Calculations on the ZnS(110)/Cr<sub>3</sub>Si interface with DFT-r2SCAN yield a γ<sub>int</sub> of 2.11 J/m^2.